Computed values

- InAlPAs (R3m), +2% biaxial strain in the (0001) plane, other dimensions held: GFN1-xTB (tight binding) lowest optical phonon at the zone centre (negative if imaginary) 30.14 cm⁻¹
- rhombohedral IrCo₃GeSi₃ (R3), at 3 GPa: SevenNet-l3i5 (machine-learned potential) lowest optical phonon at the zone centre (negative if imaginary) 95.80 cm⁻¹
- hexagonal ordered K₀.₅Li₀.₅Te (P6₃/mmc): PET-OMAD-S (machine-learned potential) lowest optical phonon at the zone centre (negative if imaginary) -32.72 cm⁻¹
- rhombohedral MgZnHf₂O₆ (R3): SevenNet-0 (machine-learned potential) lowest optical phonon at the zone centre (negative if imaginary) 106.4 cm⁻¹
- tetragonal Ti₃NbN₄ (P4/mmm): SevenNet-l3i5 (machine-learned potential) lowest optical phonon at the zone centre (negative if imaginary) 110.7 cm⁻¹
- AuAgI2 (R3m): DFT-PBEsol lowest optical phonon at the zone centre (negative if imaginary) 15.81 cm⁻¹
- CuNiAl3 (P3m1): EAM (force field) lowest optical phonon at the zone centre (negative if imaginary) 108.3 cm⁻¹
- cubic WO₃ (Pm3̄m), +2% biaxial strain in the (110) plane, other dimensions held: CHGNet 0.3.0 (machine-learned potential) lowest optical phonon at the zone centre (negative if imaginary) -201.9 cm⁻¹
- trigonal InAlNSb (P3m1), +2% uniaxial strain along [0001], other dimensions held: DFT-PBE lowest optical phonon at the zone centre (negative if imaginary) 63.67 cm⁻¹
- CuPt-ordered Ga₀.₅Al₀.₅As: PET-OMAD-S (machine-learned potential) lowest optical phonon at the zone centre (negative if imaginary) 60.57 cm⁻¹
- HfTaNb4N6 (Pm): PET-OMAD-S (machine-learned potential) lowest optical phonon at the zone centre (negative if imaginary) 131.4 cm⁻¹
- trigonal PdPtSbNa (P3m1): PET-MAD-S 1.6 (machine-learned potential) lowest optical phonon at the zone centre (negative if imaginary) 95.13 cm⁻¹
- hexagonal TiAl (P6̄m2), +3% biaxial strain in the (0001) plane: DFT (r2SCAN) lowest optical phonon at the zone centre (negative if imaginary) 191.7 cm⁻¹
- trigonal Se (P3₁21), -1.5% biaxial strain in the (0001) plane: PBE+D3(BJ) lowest optical phonon at the zone centre (negative if imaginary) 128.5 cm⁻¹
- orthorhombic TiSi (Cmmm), +1.5% biaxial strain in the (001) plane: DFT-PBEsol lowest optical phonon at the zone centre (negative if imaginary) 145.1 cm⁻¹
- rhombohedral NaInO₂ (R3̄m), +1.6% biaxial strain in the (0001) plane: DFT-PBE lowest optical phonon at the zone centre (negative if imaginary) 134.3 cm⁻¹, mean electronic relative permittivity 4.036, long-wavelength refractive index (mean over directions) 2.009
- tetragonal ZrZn₂Al (P4/mmm): MACE-MPA-0 (machine-learned potential) lowest optical phonon at the zone centre (negative if imaginary) 120.0 cm⁻¹
- trigonal Cd₆S₅Se (P3m1): SevenNet-0 (machine-learned potential) lowest optical phonon at the zone centre (negative if imaginary) 20.98 cm⁻¹
- InGaN2 (P-4m2): DFT (LDA) lowest optical phonon at the zone centre (negative if imaginary) 149.6 cm⁻¹
- trigonal LiBaGaF₆ (P3̄1c): SevenNet-0+D3(BJ) (machine-learned potential) lowest optical phonon at the zone centre (negative if imaginary) 59.42 cm⁻¹
- ZrSe2 (P-3m1): MACE-MPA-0+D3(BJ) (machine-learned potential) lowest optical phonon at the zone centre (negative if imaginary) 132.1 cm⁻¹
- rhombohedral ordered InAs₀.₈Sb₀.₂ (R3m): MACE-MPA-0+D3(BJ) (machine-learned potential) lowest optical phonon at the zone centre (negative if imaginary) 24.92 cm⁻¹
- hexagonal Sc₅GaN₆ (P6̄m2): DFT-PBEsol lowest optical phonon at the zone centre (negative if imaginary) 125.5 cm⁻¹
- Sc3InN4 (P4/mmm): PET-OMat-S (machine-learned potential) lowest optical phonon at the zone centre (negative if imaginary) 117.8 cm⁻¹